Computed values

orthorhombic Ni3Zr2Si4 (Cmce, orthorhombic), (101) slab, ISPIN = 1; r²SCAN; work function: 4.4 eV
orthorhombic Al2NaRbSi2 (Pmma, orthorhombic), (001) slab; r²SCAN; work function: 1.4 eV
orthorhombic NbLaO3 (Pnma, orthorhombic), (101) slab; r²SCAN; work function: 2.6 eV
tetragonal Hf4N5 (I4/m, tetragonal), (100) slab; r²SCAN; work function: 2.2 eV
tetragonal ZnPt2Ti (I4/mmm, tetragonal), (213) slab; r²SCAN; work function: 4.7 eV
orthorhombic ZnPtIr2Ti2 (Cmmm, orthorhombic), (511) slab; r²SCAN; work function: 4.3 eV
cubic TiScN (F-43m, cubic), (100) slab; r²SCAN; work function: 3.0 eV
orthorhombic Mg4Ba3Si4 (Immm, orthorhombic), (101) slab; r²SCAN; work function: 2.2 eV
L12 Ag3Au (Pm-3m), (111) surface; r²SCAN; work function: 4.5 eV
tetragonal Pt5Si4 (I4/m, tetragonal), (121) slab; r²SCAN; work function: 4.9 eV
NaCoGa6 (P4/mmm), (001) surface, no spin; r²SCAN; work function: 3.5 eV
orthorhombic AlCsAs4 (Pnma, orthorhombic), (112) slab; r²SCAN; work function: 3.7 eV
rhombohedral Hg2Zr2Hf3C2N2 (R-3m, rhombohedral), (0001) slab; r²SCAN; work function: 4.4 eV
AlB2-type LuB2 (P6/mmm, hexagonal), (0001) slab; r²SCAN; work function: 3.3 eV
TaNbC2 (P63/mmc), (10-10) surface; r²SCAN; work function: 3.8 eV
ScAg3Hg2 (P21/m), (20-1) surface; r²SCAN; work function: 4.3 eV
hexagonal Hf3C2S (P63/mmc, hexagonal), (0001) slab; r²SCAN; work function: 5.1 eV
orthorhombic NiLu (Pnma, orthorhombic), (101) slab, ISPIN = 1; r²SCAN; work function: 2.8 eV
Ta3Au4 (I4/mmm), (001) surface; r²SCAN; work function: 4.2 eV
YFe2Si2 (I4/mmm), (103) surface; r²SCAN; work function: 3.9 eV
hexagonal Zn2Rh3Ca (P6/mmm, hexagonal), (10-11) slab; GGA-PBEsol; work function: 4.3 eV
tetragonal Al7Cu2Fe (P4/mnc, tetragonal), (110) slab, ISPIN = 1; r²SCAN; work function: 4.0 eV
LiRh4InGa4 (P4/m), (100) surface; r²SCAN+rVV10; work function: 4.5 eV
BaHfTi3N5 (Cmcm), (010) surface; r²SCAN; work function: 1.8 eV